- Cu4WO5 (I-4): r²SCAN net magnetization 0.00 μB per atom
- VB2O4 (P2_1): r2SCAN+U net magnetization 0.00 μB per atom
- luzonite Cu3AsS4: HSEsol net magnetization 0.00 μB per atom
- CoCuAsO5 (P-1): r2SCAN+U+rVV10 net magnetization 0.00 μB per atom
- Zn3PtPdIrCoCr (Pmma): r²SCAN net magnetization 0.00 μB per atom
- Ga5RuO4 (P21/c): r²SCAN net magnetization 0.00 μB per atom
- InScSe3 (F222): r2SCAN+rVV10 net magnetization 0.00 μB per atom
- MoFeO3 (C2/m): HSE06 net magnetization 0.00 μB per atom
- Nb2SiO7 (P2/c): r2SCAN+rVV10 net magnetization 0.00 μB per atom
- VZrSbO7 (P-1): r2SCAN+rVV10 net magnetization 0.00 μB per atom
- CrVO4 (chromium vanadate) (Cc): HSE06 net magnetization 0.50 μB per atom
- HgZnAs4 (Pc): r2SCAN+rVV10 net magnetization 0.00 μB per atom
- Sc2YGe (Pnma): r²SCAN (remark: the magnetic order is undecided) net magnetization 0.00 μB per atom
- VAg2CaO4 (P1): r2SCAN+U net magnetization 0.00 μB per atom
- PdMgC (P4_2/mmc): r²SCAN net magnetization 0.00 μB per atom
- K2BaBi3MnFe5O15 (P-1): r²SCAN net magnetization 0.00 μB per atom
- Ga2LaP3 (Amm2): r2SCAN+rVV10 net magnetization 0.00 μB per atom
- Ag2SeO4 (silver selenate) (Fddd): HSE06 net magnetization 0.00 μB per atom
- VLu2O5 (C2/m): r2SCAN+U net magnetization 0.00 μB per atom
- YCu3O3 (R-3c): r²SCAN net magnetization 0.00 μB per atom
- CuGaGeP3 (C2): r2SCAN+rVV10 net magnetization 0.00 μB per atom
- IrFe2MnO6 (P1): HSE06 net magnetization 0.40 μB per atom
- Mg3GeO5 (P2_1/m): r²SCAN net magnetization 0.00 μB per atom
- W9Si (Cmmm): r²SCAN net magnetization 0.00 μB per atom